| crystal | space group | method | bulk modulus [GPa] |
|---|---|---|---|
| Fe4CoNiB4 | C2/m | PET-OMat-S (machine-learned potential) | 227 |